When Ge$_\text{P}$ in tetragonal GaP in I$\bar{4}$m2 ((001)-oriented, in-plane biaxial strain of +2.4%, 1 of 16 sites doped) is calculated with DFT-PBE, the substitution energy is 1.50 eV.
When As$_\text{Si}$ in cubic Co$_{3}$NiSi$_{8}$ in Pm$\bar{3}$m (1 out of 16) is calculated with DFT (r2SCAN), the substitution energy is 0.83 eV.